First-principles data

osmium (space group P63/mmc), substitutional Ag atom, 6.25% Ag doping, +1.5% biaxial strain in the (0001) plane by GGA-PBE -> density of states within about 0.4 eV of the Fermi level 0.730 states/eV per atom
SnSiGe2 (space group R3m), Ga incorporated on the Sn sublattice, 1-in-7 replacement by RPBE -> density of states within about 0.4 eV of the Fermi level 0.115 states/eV per atom
Nb2CAs MAX phase, B incorporated on the C sublattice, with 25% boron by r²SCAN -> density of states within about 0.4 eV of the Fermi level 0.301 states/eV per atom
CoNiSi4 (space group P4/mmm), As substituting for Si, under -1% of biaxial strain in the (001) plane, 6.25% As by GGA-PBE -> density of states within about 0.4 eV of the Fermi level 0.199 states/eV per atom
Nb5Ge3 (space group I4/mcm), Bi substituting for Ge (9-fold site), 8.33% Bi by r²SCAN -> density of states within about 0.4 eV of the Fermi level 0.441 states/eV per atom
CGe4Si7 (space group Cm), neutral Si vacancy defect (site 1 of 7), periodic cell with 36 atoms by GGA-PBEsol -> density of states within about 0.4 eV of the Fermi level 0.197 states/eV per atom
InAlAsSb (space group R3m), Se incorporated on the As sublattice, with 25% selenium by GGA-PBEsol -> density of states within about 0.4 eV of the Fermi level 0.421 states/eV per atom
Au (space group Fm-3m) by GGA-PBEsol -> density of states within about 0.4 eV of the Fermi level 0.295 states/eV per atom, shear modulus (Hill average) 27.99 GPa, Young's modulus (Hill average) 79.59 GPa, elastic constant C11 185.0 GPa, elastic constant C12 162.0 GPa, elastic constant C44 49.93 GPa; vs lab value: shear modulus 27.6 GPa (fcc, 293 K), Young's modulus 77 GPa (298 K, commercial purity), C11 192.9 GPa (single crystal), C12 157 GPa (single crystal, 298 K, adiabatic), C44 42 GPa (fcc, 298 K)
CoCuO4 (space group Cmmm) by GGA-PBE -> density of states within about 0.4 eV of the Fermi level 0.718 states/eV per atom, spin polarisation near the Fermi level -18.64 %, largest spin moment on one atom 0.943 μB
Pt3SSe5 (space group P3m1), neutral Pt vacancy defect (site 2 of 3), periodic cell with 36 atoms by optB88-vdW -> density of states within about 0.4 eV of the Fermi level 0.334 states/eV per atom
LuYIr6C4 (space group P6/mmm) by revPBE -> density of states within about 0.4 eV of the Fermi level 0.474 states/eV per atom
titanium ditelluride (space group Fd-3m) by GGA-PBEsol -> density of states within about 0.4 eV of the Fermi level 0.514 states/eV per atom
TaW (space group Cmmm) by GGA-PBE -> density of states within about 0.4 eV of the Fermi level 0.729 states/eV per atom
cubic Laves phase MgCu2, neutral O interstitial defect, periodic cell with 24 atoms by r²SCAN -> density of states within about 0.4 eV of the Fermi level 0.307 states/eV per atom
CoCuAl (space group F-43m), Pd incorporated on the Cu sublattice, 1-in-8 replacement by GGA-PBEsol (remark: doubtful) -> density of states within about 0.4 eV of the Fermi level 1.086 states/eV per atom, spin polarisation near the Fermi level -48.42 %
Si2CGe (space group R3m), neutral C-on-Ge antisite, under +0.5% of biaxial strain in the (0001) plane (on the ordered crystal's own axes), 28-atom cell by GFN1-xTB (tight binding) -> density of states within about 0.4 eV of the Fermi level 0.101 states/eV per atom